Computed values

PBE0-D3(BJ) predicts that gaseous B(NMe2) has a molecular dipole of 4.16 D, an energy of the highest-lying occupied molecular orbital of -6.12 eV, a calculated E<sub>LUMO</sub> − E<sub>HOMO</sub> of 5.12 eV, a ZPVE of 220.0 kJ/mol, a S° at T = 298 K of 289 J/(mol K) and a harmonic wavenumber of the most intense infrared absorption of 1574 cm-1.

scalar-relativistic r2SCAN predicts that the Zr–Ta pair (neutral atoms, isolated) (lowest state found, positive when the dipole vector (− to +) points toward Ta) has an electric dipole moment μ(r = 1.4 Å) of -0.36 D, an electric dipole moment μ(r = 1.5 Å) of -0.47 D, an electric dipole moment μ(r = 1.6 Å) of -0.65 D, an electric dipole moment μ(r = 1.8 Å) of -2.85 D and an electric dipole moment μ(r = 2 Å) of -2.80 D.

scalar-relativistic r2SCAN gives an isolated pair of neutral Ne and Hg atoms (lowest electronic state found, positive if the Hg end is positive) an electric dipole moment μ(r = 0.25 Å) of -1.62 D, an electric dipole moment μ(r = 0.3 Å) of -2.81 D, an electric dipole moment μ(r = 0.35 Å) of -2.94 D, an electric dipole moment μ(r = 0.4 Å) of 0.76 D, an electric dipole moment μ(r = 0.45 Å) of 1.16 D and an electric dipole moment μ(r = 0.5 Å) of 2.02 D.

scalar-relativistic r2SCAN gives the V–Zn pair (neutral atoms, isolated) (lowest state found, positive when the dipole vector (− to +) points toward Zn) an electric dipole moment μ(r = 0.25 Å) of -0.31 D, an electric dipole moment μ(r = 0.3 Å) of 0.52 D, an electric dipole moment μ(r = 0.35 Å) of -2.05 D, an electric dipole moment μ(r = 0.4 Å) of -3.21 D, an electric dipole moment μ(r = 0.45 Å) of -3.55 D and an electric dipole moment μ(r = 0.5 Å) of -3.12 D.

PBE0-D3(BJ) predicts that gaseous BCl2(hfac) (hfac: hexafluoroacetylacetonato) has a molecular dipole of 4.44 D, an energy of the highest-lying occupied molecular orbital of -8.51 eV, a calculated E<sub>LUMO</sub> − E<sub>HOMO</sub> of 4.37 eV, a ZPVE of 198.3 kJ/mol, a S° at T = 298 K of 512 J/(mol K) and a harmonic wavenumber of the most intense infrared absorption of 1274 cm-1.

PBE0-D3(BJ) gives gaseous InMe2(OCH2CF3) a molecular dipole of 3.35 D, an energy of the highest-lying occupied molecular orbital of -7.46 eV, a calculated E<sub>LUMO</sub> − E<sub>HOMO</sub> of 6.53 eV, a ZPVE of 309.6 kJ/mol, a S° at T = 298 K of 476 J/(mol K) and a harmonic wavenumber of the most intense infrared absorption of 1200 cm-1.

ωB97M-V without VV10//ωB97X-D3(BJ) predicts that gaseous MoO2Cl(OMe) (name: chloro(methoxo)dioxomolybdenum) has a μ<sub>tot</sub> of 3.51 D.

PBE0-D3(BJ) gives gaseous Si(CH2Ph)Cl3 a molecular dipole of 1.88 D, an energy of the highest-lying occupied molecular orbital of -7.18 eV, a calculated E<sub>LUMO</sub> − E<sub>HOMO</sub> of 6.51 eV, a ZPVE of 328.1 kJ/mol, a S° at T = 298 K of 447 J/(mol K) and a harmonic wavenumber of the most intense infrared absorption of 604 cm-1.